DFT results

* anatase TiO2 supercell of 16 formula units with 1 Ti replaced by Mg and 1 O vacancy, lowest arrangement found, stress-free, space group Pm, the ideal anatase cell's axes a ≤ b: r2SCAN+rVV10 (remark: this method missed its lab check; the cell is polar, so this may be a frozen ferroelectric's response) soft-mode frequency (E ∥ a) 204 cm⁻¹, soft-mode frequency ω_s in the b direction 252 cm⁻¹, ω_soft (E ∥ c) 322 cm⁻¹, Δε_soft/ε_ion along a 0.16, fractional soft-mode contribution to ε_ion along b 0.44, fraction of the c-axis ionic permittivity due to the soft mode 0.25
* α-quartz SiO2(0001) with 9.7 F per nm², etch step (*O)2SiF2 + H2O(g) → (*O)SiF2(OH) + *OH (H2O breaking the Si-O back bond), 1.44 nm² cell: r2SCAN+rVV10 (remark: charges from the smooth valence density) transition-state Bader charge q of the reacting silicon atom 3.27 e, transition-state Bader charge q of the reacting hydrogen atom 0.67 e
* gas-phase reaction InH2(iBu) → InH + isobutane: ωB97M-V//PBE0-D3(BJ) (remark: not checked against measurements) enthalpy change of the reaction at 298 K -19.9 kJ mol⁻¹, Gibbs free energy of reaction at 298 K and 1 bar -57 kJ mol⁻¹, Gibbs free energy of reaction at 500 K and 1 bar -83 kJ mol⁻¹, Gibbs free energy of reaction at 700 K and 1 bar -108 kJ mol⁻¹
* gaseous Sn(vinyl)2⁻, doublet, anion of: divinyltin: ωB97X-D3(BJ) distance from the tin centre to a ligand carbon atom 2.193 Å, bond angle ∠(C–Sn–C) 93 degrees
* amorphous HfO2 with 6.7 OH/nm², reaction [C6H6N]* + HfI4 → I* + [C6H6N]HfI3 at a full inhibitor layer of aniline (bound by aniline + OH* → C6H6N* + H2O; 4.2 per nm²), 1.19 nm² cell: r2SCAN+rVV10 (remark: not checked against measurements; one patch of a glass that a learned potential made) energy of the adsorbed products relative to the separated reactants -0.46 eV, ΔE, separated reactants → separated products 0.34 eV
* gaseous C6HF5, name: pentafluorobenzene: ωB97X-D3(BJ) partial charge per F atom (Hirshfeld) -0.05 e, lowest Hirshfeld charge q(C) among C atoms with no bonded H neighbors 0.04 e, highest Hirshfeld (stockholder) charge on any C without a bound H 0.05 e, sum of Hirshfeld atomic charges in the CH group 0.01 e
* hydrogenated amorphous silicon nitride (SiN:H) with 20% H (modelled as Si44N62H26), reaction Si-H + HBr → Si-Br + H2 of one molecule with one Si-H bond, mean over 3 typical bonds: r2SCAN+rVV10 (remark: this method missed its lab check on reaction energies; the glass is a bond-switching model; many such bonds gave no path) reaction energy (relative to the gas-phase molecule and pristine glass, by-product in the gas phase, negative if exothermic) 0.02 eV
* HfOBr2⁻(g) → HfOBr(g) + Br⁻(g): ωB97M-V//ωB97X-D3(BJ) (remark: not checked against measurements) energy change on dissociation at 0 K 3.25 eV